Simulation summary

| compound | space group | case | theory | D(E) averaged from about 0.4 eV below to about 0.4 eV above EF [states/eV per atom] | strain-induced change in total energy [meV/atom] | σ_uniaxial (tensile > 0) [GPa] |
|---|---|---|---|---|---|---|
| orthorhombic Y2ScZn6Al6 | Fmmm | -1.2% [001] uniaxial strain | r2SCAN+rVV10 | 0.254 | 1.306 | -2.016 |